Crystal, Case, Functional, Remark, Result
gas-phase dissociative electron attachment e⁻ + AsEt → As + C2H5⁻, -, B2GP-PLYP-D3(BJ)//ωB97X-D3(BJ), not checked against measurements, thermochemical threshold at 0 K 2.54 eV
amorphous InGaZnO4 (cooled at 3 K/ps), "O atom (bonded to 2 In and 1 Ga; 2.66 Å from the defect) at an O vacancy holding one H (charge -1; as H on metal; the missing O was bonded to 1 In and 2 Ga; nearest metals Ga at 1.6 Å, In at 1.6 Å, Ga at 2.2 Å, In at 3.1 Å and Ga at 3.6 Å)", LAK on r²SCAN geometries, "such values missed their lab check; a learned potential made the glass; metals trap two of the electrons, and in HSE06 such forms are almost never as stable as charge +1", ¹⁷O quadrupolar coupling constant C_Q 3.58 MHz